Calculated properties

| Formula | System | Functional | Remark | Net Co growth per cycle (400 °C) [atoms/nm²] | Net Si growth per cycle (400 °C) [atoms/nm²] |
|---|---|---|---|---|---|
| thermal ALD, film: CoSi2, starting surface: CoSi2(111), Si-terminated, pulse sequence: CoH(PF3)4, Si2H6 | doses: 10 Pa for 2 s then 100 Pa for 10 s, with 5 s purges | a mean-field microkinetic model on r2SCAN+rVV10//rev-vdW-DF2 (worse than guessing on published processes) | this model missed its lab check; growth from the precursor alone may be false; no growth of CoSi2; that may be false, as this functional puts deposition too far uphill; not yet steady | 0.0050 | 0.010 |